Calculated properties

Be4C5N10Zn (I-4), gap: HSE06, wavelength: 355, thickness: 500
functional: r2SCAN with independent particles and HSE06's gap, at 355 nm
index of refraction at λ = 355 nm (if hν is below the direct bandgap): 2.03
Δn at 355 nm (for hν < direct Eg): 0.910